Computed values

copper cadmium aluminum sulfide CuCdAlS3 (Cm, monoclinic) by hybrid DFT (HSE06) -> shortest Cd–X distance (X in the first shell) 2.506 Å, distance from cadmium to the furthest atom in its first coordination sphere 2.587 Å
beryllium cadmium selenide BeCdSe2 (Cm, monoclinic) by DFT (r2SCAN) -> shortest Cd–X distance (X in the first shell) 2.624 Å, distance from cadmium to the furthest atom in its first coordination sphere 2.641 Å